Simulation summary

At the r2SCAN level, the (010) surface of La(H₂PO₂)₃ (P-1) (top layer HO, then H, from the bulk band edges) shows a VBM depth below vacuum of 6.63 eV.
At the r2SCAN level, the Ti–Se complex (TiMo–SeS) in 2H-MoS₂ shows a lowest energy found at a separation of 3.98 Å relative to the nearest-neighbor pair (charge state -2) of -0.05 eV, a lowest energy found at a separation of 4.61 Å relative to the nearest-neighbor pair (charge state -2) of -0.06 eV and a lowest energy found at a separation of 5.08 Å relative to the nearest-neighbor pair (charge state -2) of -0.02 eV.
According to HSE06, the Si–C complex (SiAl–CO) in corundum (Al₂O₃) (remark: the host may rearrange around C_O–Si_Al(+7); C_O–Si_Al(+7) may not be converged; shallow levels aren't counted) has a highest stable charge state q_max of 7 e.
According to r2SCAN+U, rhombohedral CoZrF6 (R-3) has a calculated direct gap Eg^dir of 4.07 eV.
At the r2SCAN with HSE06 band edges level, interstitial O (Oᵢ) in Ca₃(PO₄)₂ (R-3m) (remark: further charges may be stable) shows a zero-phonon line for electron capture in charge state 0 of 4.11 eV and a Franck-Condon shift dFC for capture of an electron by a center of charge 0 of 4.00 eV.
At the r2SCAN level, the (310) surface of Ti₂In₅ (P4/mbm) (top layer In, then Ti) shows a site-projected magnetic moment of the outermost Ti atoms of 1.26 Bohr magnetons.
According to r2SCAN, the (100) surface of MgIn₈ (I4/mmm) (top layer half a plane of MgIn₂, then 3 In) has a surface energy of 0.43 J m-2.
At the r2SCAN+rVV10 level, PbO (Fmm2) shows a depth of the monolayer valence band maximum below the vacuum level of 5.09 eV, a depth of the monolayer conduction band minimum below the vacuum level of 2.16 eV, a monolayer thickness between outermost atomic centers of 2.77 angstrom, a repeat distance per layer in the bulk of 6.89 angstrom and a shortest interatomic distance between layers of 4.12 angstrom.
According to r2SCAN+rVV10 with HSE06 band edges, Hf at the In position (HfIn) in zinc-blende InAs (F-43m) (at the chemical potential limit most favorable to the defect) (remark: further charges may be stable) has an E_form at the VBM (q = +1) of 0.94 eV and an E_form at the VBM (q = 0) of 1.36 eV.
At the r2SCAN+U level, the (101) surface of Cs₂KCoF₆ (Immm) (top layer half a plane of K, then Cs) shows a site-projected magnetic moment of the outermost Co atoms of 3.12 Bohr magnetons.
According to r2SCAN with HSE06 band edges, Mg at the Y position (MgY) in Y₃ONS₂ (C2/m) (site multiplicity 4, Wyckoff letter i, coordinates 0.2, 0, 0.67) (remark: further charges may be stable) has a transition level ε(0/-1) measured from the VBM of 0.80 eV and a transition level ε(0/-1) measured down from the CBM of 2.43 eV.
At the r2SCAN level, a neutral Sr vacancy (VSr) in SrPdIn₄ (Cmcm) (Sr-rich limit) shows a formation energy E_f of 2.69 eV.